{"formula": "intermetallic InCu", "sg": "No. 194", "xc": "DFT (LDA)", "cell volume per atom [Å³ per atom]": 18}
{"formula": "Ga4NP2As", "sg": "No. 121", "case": "[110]–[001] shear strain: +3.6%", "xc": "DFT-HSE06", "calculated energy gap [eV]": 1.4}
{"formula": "InGa2AlAs4", "sg": "Pmm2", "case": "on the lattice of InGa2AlP4", "xc": "GW (G0W0 from PBEsol)", "calculated energy gap [eV]": 1.6}
{"formula": "Hf2Ru", "sg": "P-3m1", "xc": "DFT-r2SCAN", "density of states N(E) averaged over approximately EF ± 0.2 eV [states/eV per atom]": 1.183}
{"formula": "Al3P2As", "sg": "No. 31", "xc": "GFN1-xTB (tight binding)", "minimum optical phonon frequency ω_min at the Γ point (imaginary modes negative) [cm-1]": 59.90}
{"formula": "magnesium molybdate (MgMoO4)", "sg": "No. 14", "xc": "PET-OMat-S (machine-learned potential)", "remark": "doubtful", "minimum optical phonon frequency ω_min at the Γ point (imaginary modes negative) [cm-1]": 15.59}
{"formula": "SrCaAuGa", "sg": "R3m", "xc": "DFT-r2SCAN", "cell volume per atom [Å³ per atom]": 33}
{"formula": "strontium lead copper arsenide SrPbCu2As2", "sg": "No. 164", "case": "cell parameters taken from SrBaCu2As2", "xc": "PET-OMat-S (machine-learned potential)", "remark": "without LO-TO splitting", "maximum zone-center phonon frequency (no LO-TO splitting) [cm-1]": 164}